| formula | space group | case | theory | remark | result | experiment |
|---|---|---|---|---|---|---|
| tetragonal Mn2FeInN | #123 | neutral iron monovacancy, calculated in a cell of 30 atoms | r²SCAN | - | density of states N(E) averaged over approximately EF ± 0.4 eV 0.545 states/eV per atom; spin polarization near the Fermi level -38.65 %; net spin magnetisation per cell 51.75 Bohr magnetons; max. atomic spin moment ms 3.356 Bohr magnetons | - |
| tetragonal Rb2CoF4 | #139 | (001) facet, 6.8 Å thick film | r²SCAN | - | calculated Eg 0.00 eV | - |
| tetragonal Mg5RhAg | #123 | palladium-on-rhodium substitution, substituted fraction x = 1/4 | optB86b-vdW | doubtful: it includes the strain energy of another functional's geometry | ΔE_sub -0.30 eV | - |
| Cr2As | P4/nmm | (100) surface, 8.7 Å film | PET-OMat-S (machine-learned potential) | - | E_surf 1.57 J/m^2 | - |
| tetragonal Sr2Pd4CuSn3 | #115 | indium-on-palladium substitution (site 1 of 3), substituted fraction x = 1/16 | r2SCAN+D3(BJ)-ATM | - | density of states N(E) averaged over approximately EF ± 0.4 eV 0.474 states/eV per atom | - |
| orthorhombic Pt3AgCu2Al2 | #47 | neutral aluminum monovacancy, 32-atom supercell, referenced to the pure elements | HSE | doubtful: it includes the strain energy of another functional's geometry | formation enthalpy 2.39 eV | - |
| rhombohedral Cd2Zn3STe4 | #160 | (11-20) facet, 6.5 Å thick film | GGA-PBEsol | - | E_surf 0.24 J/m^2 | - |
| tetragonal Sr2CaCu2 | #127 | yttrium-on-calcium substitution, substituted fraction x = 1/6 | HSE | - | ΔE_sub 0.30 eV | - |
| LiAlTe2 | I-42d | (110) surface, 20.2 Å film | LAK | - | ionization potential (IP) 5.91 eV | - |
| NiAs-type aluminum phosphide | - | - | r²SCAN | - | density of states N(E) averaged over approximately EF ± 0.2 eV 0.120 states/eV per atom | - |
| monoclinic TaWSSe3 | #8 | antimony-on-selenium substitution (site 1 of 6), substituted fraction x = 1/12 | HSE06+D3(BJ) | - | density of states N(E) averaged over approximately EF ± 0.4 eV 0.199 states/eV per atom | - |
| tetragonal Ir2RhGa4 | #139 | neutral rhodium-on-iridium antisite defect, calculated in a cell of 28 atoms | HSE | - | density of states N(E) averaged over approximately EF ± 0.4 eV 0.325 states/eV per atom | - |
| MgRuO4 | P2/c | (001) surface, 10.1 Å film | HSE03 | - | ionization potential (IP) 6.55 eV | - |
| tetragonal Hf3Si2 | #127 | erbium-on-hafnium substitution (4-fold site), 8.33% Er-doped | GGA-PBEsol | - | unit cell dimension a 7.033 Å; cell length c 3.599 Å; doped-site bond distance d_avg, averaged over the 4 nearest neighbours 2.832 Å; per-atom volume change ΔV/V0 1.355 % | - |
| corundum-type indium sulfide | - | (11-20) facet, 6.6 Å thick film | PBEsol+D3(BJ) | - | calculated minimum direct band gap 0.775 eV | bulk In2S3 (β, I41/amd): smallest direct gap = 2.03 eV (300 K, optical) |
| cubic ZnZr | #221 | neutral zirconium monovacancy, calculated in a cell of 32 atoms | r²SCAN | - | average outward movement of the atoms coordinating the defect site -0.081 Å; maximum host-atom displacement Δr_max 0.081 Å | - |
| CoGeO3 | C2/c | (001) surface, 9.9 Å film | PET-OMat-S (machine-learned potential) | - | E_surf 1.05 J/m^2 | - |
| Mg2Cd2HgS5 | Cm | - | GGA-PBEsol | - | effective mass of electrons 0.17 m0 | - |
| AgCu2O4 | P-1 | - | PBEsol+DMFT | - | largest paramagnetic-state d-shell local moment at long times 0.216 Bohr magnetons; largest instantaneous d-shell moment m_inst 0.837 Bohr magnetons | - |
| trigonal Ba3Ru2NiO9 | #164 | rhenium-on-ruthenium substitution, substituted fraction x = 1/4 | r²SCAN | not the ground state | net spin magnetisation per cell 11 Bohr magnetons; max. atomic spin moment ms 1.709 Bohr magnetons | - |
| trigonal TiPt2S5Se | #156 | antimony-on-selenium substitution, substituted fraction x = 1/4 | HSE06+D3(BJ) | - | ΔE_sub 1.85 eV | - |
| trigonal HfTi3C2As2 | #156 | (11-20) facet, 6.4 Å thick film | PET-MAD-S 1.6 (machine-learned potential) | - | E_surf 2.41 J/m^2 | - |
| rhombohedral CuAl4 | #166 | (11-20) facet, 11.2 Å thick film | HSE | doubtful: it includes the strain energy of another functional's geometry | E_surf 1.04 J/m^2 | - |
| rhombohedral YNi2CuGa4 | #166 | (10-10) facet, 4.7 Å thick film | r²SCAN | - | density of states N(E) averaged over approximately EF ± 0.2 eV 0.359 states/eV per atom | - |
| hexagonal Y3RhGa3Si2 | #189 | (10-10) facet, 5.9 Å thick film | PBEsol+DMFT | - | largest paramagnetic-state d-shell local moment at long times 0.048 Bohr magnetons; largest instantaneous d-shell moment m_inst 1.196 Bohr magnetons; QP mass enhancement 1.012 | - |
| rhombohedral PtAuBi2 | #166 | neutral bismuth monovacancy, 28-atom supercell, referenced to the pure elements | AM05 | doubtful: it includes the strain energy of another functional's geometry | formation enthalpy 0.55 eV | - |
| rhombohedral Ta3W3Mo | #160 | chromium-on-molybdenum substitution, substituted fraction x = 1/4 | HSE | - | ΔE_sub 1.76 eV | - |
| monoclinic Sn4Ge6SiC | #8 | - | r2SCAN+rVV10 | - | density of states N(E) averaged over approximately EF ± 0.4 eV 0.105 states/eV per atom | - |
| tetragonal Rb2MgCl2I2 | #139 | (100) facet, 10.2 Å thick film | GGA-PBEsol | - | ionization potential (IP) 5.48 eV | - |
| monoclinic Hg3Se2Te | #9 | arsenic-on-tellurium substitution, substituted fraction x = 1/6 | r2SCAN+D4 | doubtful: it includes the strain energy of another functional's geometry | ΔE_sub 1.03 eV | - |
| monoclinic Cu2HfS3 | #11 | - | HSE | - | formation energy from the elements -1.05 eV per atom | - |
| tetragonal TiPt5P | #123 | neutral titanium-on-phosphorus antisite defect, 28-atom supercell, referenced to the pure elements | MACE-MPA-0 (machine-learned potential) | - | formation enthalpy -0.33 eV | - |